Computed values

| Formula | Case | Theory | Remark | Result |
|---|---|---|---|---|
| added molybdenum atom in amorphous SiOₓ at x = 1.75 | q = +2, midgap Fermi level, mean over the most stable site in each supercell | PBEsol on r2SCAN geometries | not checked against measurements; the glass is a bond-switching model | dissolution energy relative to bulk Mo 7.31 eV; solution energy relative to an isolated Mo atom 0.19 eV |
| MoCl4* + Si* → MoCl3* + SiCl* over Mo(321) at an Si precoverage of 5.4 per nm² | simulation cell of 1.11 nm² in the surface plane | RPBE//rev-vdW-DF2 | - | ΔE_a,app (covered − clean), with gas-phase reference states 1.92 eV |